Simulation summary

compound, space group, case, theory, remark, result
perovskite RbUO3, -, "K substituting for Rb, 1 in 7", r2SCANh, -, theoretical energy separation between the highest filled and lowest empty states 2.606 eV; cell spin magnetic moment 7 μ_B; maximum local spin moment 0.890 μ_B
Cs2CoS2F, P-3m1, "Ba substituting for Cs, 1 in 8", HSE06, -, theoretical energy separation between the highest filled and lowest empty states 1.972 eV; cell spin magnetic moment 3 μ_B; maximum local spin moment 2.606 μ_B
zinc-blende indium mononitride, -, "P incorporated on the In sublattice (P_{In}), 1 in 16", mBEEF, -, theoretical energy separation between the highest filled and lowest empty states 0.000 eV
vanadium telluride VTe4, -, "Sn incorporated on the vanadium sublattice (Sn_{V}) in a sheet, 1 in 4", HISS, "doubtful: the moment doesn't fit the electron count, so bands are partly filled on this k-mesh", theoretical energy separation between the highest filled and lowest empty states 0.000 eV; cell spin magnetic moment 2.084 μ_B; maximum local spin moment 2.441 μ_B
In4AsSb3, Pm, "neutral Sb-on-In antisite (site 1 of 4), 32-atom cell", LDA, -, theoretical energy separation between the highest filled and lowest empty states 0.000 eV
Al2NP, "P3m1, #156", -, PBEsol, -, theoretical energy separation between the highest filled and lowest empty states 0.000 eV
Ra2TeF2, "I4/mmm, #139", "As incorporated on the Te sublattice (As_{Te}), 1 in 5", PBEsol, doubtful: the cell's symmetry or starting geometry may have kept it from a lower structure, theoretical energy separation between the highest filled and lowest empty states 0.000 eV
K2CdAsH, "P2_1/m, #11", "Ga incorporated on the Cd sublattice (Ga_{Cd}), 1 in 8", DSH, -, theoretical energy separation between the highest filled and lowest empty states 0.000 eV
V5S8, C2/m, "Co substituting for V (site 1 of 3), 1 in 10", r2SCAN, -, theoretical energy separation between the highest filled and lowest empty states 0.000 eV
hafnium selenide HfSe, "I4_1md, #109", "Ti incorporated on the Hf sublattice (Ti_{Hf}), 1 in 18", mBEEF, -, theoretical energy separation between the highest filled and lowest empty states 0.000 eV
Ga3Al5Sb8, R3m, "Si substituting for Ga (site 2 of 3), 16.7% Si", HSE06, doubtful: the cell isn't fully relaxed, theoretical energy separation between the highest filled and lowest empty states 0.000 eV
titanite-type CaGe2O5, "C2/c, #15", "Mg incorporated on the Ge sublattice (Mg_{Ge}) (4-fold site), 12.5% Mg", HSE06, -, theoretical energy separation between the highest filled and lowest empty states 2.317 eV; cell spin magnetic moment 2 μ_B; maximum local spin moment 0.584 μ_B